PET-OMat-S (machine-learned potential) run on In3PAs2 in #119 finished: volume = 28.6 Å³/atom
r²SCANh run on BaHSeBr in #186 finished: volume = 30.7 Å³/atom
MS1 run on InGa2Al3P6 in #146 finished: volume = 21.4 Å³/atom
r²SCAN run on Pb2TeS in P4/mmm finished: volume = 31.1 Å³/atom
HSE06 run on GaAl3SbPAs2 in Imm2, Imm2 order with 50% unlike pairs finished: volume = 23.8 Å³/atom
HSE06 run on Lu2C2N4O in #15, -0.5% isotropic strain within the (001) plane finished: volume = 11.3 Å³/atom
PET-OMAD-S (machine-learned potential) run on Pd4B in #166 finished: volume = 13.5 Å³/atom
r²SCAN run on MnCoLi2 in #123 (remark: doubtful) finished: volume = 13.9 Å³/atom